DFT-r2SCAN gives WIr2Co (space group Amm2) a heat of formation of -0.24 eV per atom.